First-principles data

With r²SCAN, we obtain for Gd3CuSnS7 (No. 173) a conduction-band effective mass of 1.10 mₑ.
With r²SCAN, we obtain for Ba2AgSi (No. 38) a closest Ag–Si contact distance of 2.55 Å, a closest Ba–Ag contact distance of 3.33 Å and a closest Ba–Si contact distance of 3.37 Å.
Calculations on AgAsS2 (No. 9) with r²SCAN yield a conduction-band effective mass at 13° from the normal to the (001) plane of 0.55 mₑ, an effective mass of electrons at an angle of 13° to the crystallographic a axis of 0.68 mₑ and an electron effective mass along the b axis of 0.83 mₑ.
Calculations on Cs2PuTa3O12 (No. 166) with r2SCAN+U yield a mean Bader basin volume V_Bader of Cs of 37.6 Å3, a mean Bader basin volume V_Bader of Pu of 12.9 Å3, a mean Bader basin volume V_Bader of Ta of 9.0 Å3 and a mean Bader basin volume V_Bader of O of 15.0 Å3.
Calculations on Na2CaLaF8 (No. 47) with r²SCAN yield a Ca 3d contribution to N(EF) in states per eV per Ca atom of 0.016, a La 5d contribution to N(EF) in states per eV per La atom of 0.008, a La 4f contribution to N(EF) in states per eV per La atom of 0.014 and a F 2p contribution to N(EF) in states per eV per F atom of 0.49.
Calculations on Sc4CoPd (No. 15) with r²SCAN yield a D_calc of 4.78 g/cc.
Calculations on MgHPO3·6H2O (No. 146) with HSE yield a theoretical min. direct gap of 7.64 eV and a bandgap calculated with spin–orbit coupling (SOC) of 7.55 eV.
With r²SCAN, we obtain for Y2CuAu3Si4 (No. 115) a heat of formation of -0.56 eV/atom.